OFR2 run on MgSc2Ir in P4/mmm, +0.5% biaxial strain in the (110) plane finished: volume = 20.1 Å³ per atom
LDA run on In3GaAs2Sb2 in Fmm2, -0.75% biaxial strain in the (001) plane finished: volume = 28.9 Å³ per atom
MACE-MPA-0 (machine-learned potential) run on Na2ScInCl6 in R3, +0.75% uniaxial strain along [1-100] finished: volume = 28.5 Å³ per atom
HSE06 run on Zr2Nb2Ge3 in C2/m, +0.75% biaxial strain in the (001) plane finished: volume = 18.5 Å³ per atom